Simulation summary

* uncharged aqueous species [La(C2O4)(OH)(H2O)5], distorted dodecahedral, singlet, ligand bound by 2 carboxyl O; ligand, in any protonation state: oxalate: ωB97M-V/SMD//B3LYP-D4 with no outer waters WBI of the La–O bond to the ligand's carboxyl group 0.34, Wiberg index W_La–OH 0.51, minimum La–water Wiberg bond order 0.16, highest Wiberg bond index (WBI) between La and a coordinated water molecule 0.24